Computed values

DFT (PBEsol) predicts that Sc2SbBi (P63/mmc) (+1% biaxial strain in the (0001) plane) (remark: without LO-TO splitting) has a highest zone-center phonon of 244 cm⁻¹.
DFT (PBEsol) predicts that Nb5Hf (C2/m) (remark: without LO-TO splitting) has a highest zone-center phonon of 198 cm⁻¹.
DFT (PBEsol) predicts that Zr3PtNi2Zn3 (P-62m) (remark: without LO-TO splitting) has a highest zone-center phonon of 236 cm⁻¹.
PET-OMAD-S (machine-learned potential) gives WMoPd4 (P4/mmm) (remark: without LO-TO splitting) a highest zone-center phonon of 235 cm⁻¹.
r²SCAN+D4 predicts that Al4GaN5 (Immm) (under biaxial strain of -3.6% in the (001) plane, other dimensions fixed) (remark: without LO-TO splitting) has a highest zone-center phonon of 858 cm⁻¹.
r²SCAN+D3(BJ) gives HfZrSe3Te (P3m1) (-0.75% uniaxial strain along [1-100]) (remark: without LO-TO splitting) a highest zone-center phonon of 254 cm⁻¹.
r2SCAN meta-GGA predicts that Ti2Rh (I4/mmm) (ε_biax = -3.6% in the (001) plane) (remark: without LO-TO splitting) has a highest zone-center phonon of 354 cm⁻¹.
DFT (PBEsol) gives PbGe (P63mc) (remark: without LO-TO splitting) a highest zone-center phonon of 186 cm⁻¹.
r2SCAN meta-GGA gives Zn2CdHgS3Se (Pm) (under biaxial strain of +2.4% in the (001) plane, other dimensions fixed) (remark: without LO-TO splitting) a highest zone-center phonon of 290 cm⁻¹.
r2SCAN meta-GGA predicts that La3SbBiAs (C2/c) (remark: without LO-TO splitting) has a highest zone-center phonon of 149 cm⁻¹.
DFT (PBEsol) predicts that In4BiSb3 (I4mm) (under 1 GPa pressure) (remark: without LO-TO splitting) has a highest zone-center phonon of 143 cm⁻¹.
DFT (PBEsol) gives SrMgTl2Cl6 (R-3) (remark: without LO-TO splitting) a highest zone-center phonon of 265 cm⁻¹.